Calculated properties

DFT-PBE predicts that Ni1 Pt1 Sn2 (#164) has an elastic stiffness coefficient c13 of 81.20 GPa, an elastic stiffness coefficient c33 of 220.8 GPa, an elastic stiffness coefficient c44 of 66.34 GPa, a ν (Hill average) of 0.326, a vL (polycrystal) of 4.105 km s⁻¹ and a transverse wave speed cT in a polycrystalline solid of 2.084 km s⁻¹.
DFT-PBEsol gives ScInN2 (R-3m) an elastic stiffness coefficient c13 of 101.8 GPa, an elastic stiffness coefficient c33 of 358.8 GPa and an elastic stiffness coefficient c44 of 85.77 GPa.
DFT (LDA) predicts that SrGa2 (P6/mmm) has an elastic stiffness coefficient c13 of 23.48 GPa, an elastic stiffness coefficient c33 of 68.61 GPa, an elastic stiffness coefficient c44 of 30.99 GPa, a ν (Hill average) of 0.210, a vL (polycrystal) of 4.364 km s⁻¹ and a transverse wave speed cT in a polycrystalline solid of 2.644 km s⁻¹.
DFT-PBE predicts that Cl1 I2 Na3 (#164) has an elastic stiffness coefficient c13 of 11.87 GPa, an elastic stiffness coefficient c33 of 28.21 GPa and an elastic stiffness coefficient c44 of 10.91 GPa.
optB88-vdW predicts that SnGeBi2Te5 (R3m) has an elastic stiffness coefficient c13 of 17.62 GPa, an elastic stiffness coefficient c33 of 34.14 GPa, an elastic stiffness coefficient c44 of 10.41 GPa and a ν (Hill average) of 0.297.
PBE+D3(BJ) gives InGaSe2 (P63mc) an elastic stiffness coefficient c13 of 11.20 GPa, an elastic stiffness coefficient c33 of 38.89 GPa, an elastic stiffness coefficient c44 of 9.18 GPa and a ν (Hill average) of 0.261.
DFT-PBEsol predicts that InGaAlP3 (P3m1) has an elastic stiffness coefficient c13 of 42.17 GPa, an elastic stiffness coefficient c33 of 156.6 GPa, an elastic stiffness coefficient c44 of 36.82 GPa, a ν (Hill average) of 0.272, a Vickers hardness (empirical model) of 6.339 GPa and a vL (polycrystal) of 5.909 km s⁻¹.
DFT-PBE gives O1 P1 Pb1 Y1 (#123) an elastic stiffness coefficient c13 of 39.74 GPa, an elastic stiffness coefficient c33 of 105.3 GPa, an elastic stiffness coefficient c44 of 29.57 GPa, a ν (Hill average) of 0.268, a vL (polycrystal) of 4.380 km s⁻¹ and a transverse wave speed cT in a polycrystalline solid of 2.465 km s⁻¹.
optB88-vdW predicts that Ga1 N2 Y1 (#166) has an elastic stiffness coefficient c13 of 89.00 GPa, an elastic stiffness coefficient c33 of 329.9 GPa, an elastic stiffness coefficient c44 of 60.04 GPa, a ν (Hill average) of 0.387, a vL (polycrystal) of 6.004 km s⁻¹ and a transverse wave speed cT in a polycrystalline solid of 2.583 km s⁻¹.
DFT-PBEsol predicts that Al3PAs2 (I-4m2) has an elastic stiffness coefficient c13 of 58.25 GPa, an elastic stiffness coefficient c33 of 113.4 GPa, an elastic stiffness coefficient c44 of 53.67 GPa, a ν (Hill average) of 0.272, a Vickers hardness (empirical model) of 6.259 GPa and a vL (polycrystal) of 6.348 km s⁻¹.
DFT-PBE gives Al6PAs3Sb2 (P3m1) an elastic stiffness coefficient c13 of 29.17 GPa, an elastic stiffness coefficient c33 of 131.4 GPa, an elastic stiffness coefficient c44 of 28.36 GPa, a ν (Hill average) of 0.260, a Vickers hardness (empirical model) of 5.273 GPa and a vL (polycrystal) of 5.444 km s⁻¹.
r2SCAN+D3(BJ) gives Mo1 Se2 Te2 W1 (#187) an elastic stiffness coefficient c13 of 11.60 GPa, an elastic stiffness coefficient c33 of 51.21 GPa and an elastic stiffness coefficient c44 of 18.58 GPa.
PBE+D3(BJ) gives In4 S1 Se3 (#156) an elastic stiffness coefficient c13 of 11.11 GPa, an elastic stiffness coefficient c33 of 34.57 GPa and an elastic stiffness coefficient c44 of 6.86 GPa.
PBEsol+D3 predicts that In2 S1 Se1 (#186) has an elastic stiffness coefficient c13 of 20.17 GPa, an elastic stiffness coefficient c33 of 58.30 GPa, an elastic stiffness coefficient c44 of 13.10 GPa and a ν (Hill average) of 0.290.
DFT-PBE gives C5 Si4 Sn1 (#156) an elastic stiffness coefficient c13 of 54.83 GPa, an elastic stiffness coefficient c33 of 477.4 GPa and an elastic stiffness coefficient c44 of 124.4 GPa.
DFT (r2SCAN) gives Ge3 S1 Se1 Te1 (#156) an elastic stiffness coefficient c13 of 22.33 GPa, an elastic stiffness coefficient c33 of 28.03 GPa, an elastic stiffness coefficient c44 of 29.31 GPa, a ν (Hill average) of 0.231, a vL (polycrystal) of 3.501 km s⁻¹ and a transverse wave speed cT in a polycrystalline solid of 2.071 km s⁻¹.